First-principles data

Si(100)-2×1 fully covered by Br-Si-Si-Br dimers, one impact of a neutral 25 eV Cl atom, perpendicular incidence, path 0.93 Å from Br lying 2.1 Å above the top and 0.70 Å from Si lying at the top itself, slab temperature 0 K by PBEsol on r²SCAN geometries (remark: not checked against measurements; one trajectory, not a mean) → net reaction energy of the Cl impact, relaxed slab with Cl and all ejecta at rest, against the untouched slab and free projectile 2.54 eV
amorphous SiO2 bearing F, in a rearranged configuration, one impact of a neutral 25 eV Kr atom, perpendicular incidence, target point 0.1 Å from the highest Si, line 0.89 Å from F lying 0.8 Å above the top and 0.10 Å from Si lying 0.4 Å below the top, substrate at 0 K by PBEsol on r²SCAN geometries (remark: not checked against measurements; one trajectory, not a mean; a learned potential made the glass) → net energy change of the relaxed slab plus any departed species at rest, relative to the pristine slab and the free projectile 5.14 eV
bare monoclinic HfO2(-111), one impact of a neutral 50 eV Ar atom, incident at 75° from the normal, on a line that passes 0.52 Å from O at the top and 1.84 Å from Hf 0.9 Å below the top, slab at 0 K by DFT-r2SCAN (remark: not checked against measurements; one trajectory, not a mean; too near zero to tell its sign) → net energy change of the relaxed slab plus any departed species at rest, relative to the pristine slab and the free projectile -0.01 eV
bare Ge(100)-p(2×2) surface with asymmetric dimers, one impact of a neutral 50 eV Ar atom, normal incidence, b = 0.78 Å and 1.28 Å to Ge atoms at 3.0 Å and 4.4 Å below the top respectively, Ts = 0 K by RPBE on r²SCAN geometries (remark: not checked against measurements; not converged with the k-mesh; one trajectory, not a mean) → net energy change of the relaxed slab plus any departed species at rest, relative to the pristine slab and the free projectile 8.89 eV
reconstructed β-Si3N4(0001) surface, free of adsorbates, one impact of a neutral 5 eV Cl atom, normal impact, 0.1 Å off the highest Si site, straight-line path 0.10 Å from an Si 0.6 Å beneath the top and 1.66 Å from an N at the top, slab temperature 0 K by DFT-r2SCAN (remark: not checked against measurements; one trajectory, not a mean) → net reaction energy of the Cl impact, relaxed slab with Cl and all ejecta at rest, against the untouched slab and free projectile -1.34 eV
clean Cu(111), one impact of a neutral 5 eV F atom, incidence along the surface normal, lateral distance 0.71 Å to one Cu at the top and 1.90 Å to another Cu at the top, slab temperature 0 K by r²SCAN+rVV10 on r²SCAN geometries (remark: not checked against measurements; a longer run might end differently; one trajectory, not a mean) → net reaction energy of the F impact, relaxed slab with F and all ejecta at rest, against the untouched slab and free projectile -3.93 eV